First-principles data

| Formula | Case | Theory | Remark | log10 of the probability of reaction per impinging gas molecule at 300 °C, provided the layer does not block it |
|---|---|---|---|---|
| the reaction MoBr4* → MoBr3* + Br* on Mo(110) precovered with 10.7 NH per nm² | 1.12 nm² cell | harmonic transition-state theory on optB88-vdW//rev-vdW-DF2 | the same calculation in rev-vdW-DF2 missed its lab check on clean surfaces' barriers; may be too fast, as any rise to the separated fragments isn't counted | 0.0 |